PtI3 (C2/c): theory against experiment

### Density
| source | value | notes |
|---|---|---|
| DFT-r2SCAN | 6.796 g/cm³ | calculated |
| r2SCAN+rVV10 | 7.21 g/cm³ | calculated |
| expt. | 7.414 g/cm³ | - |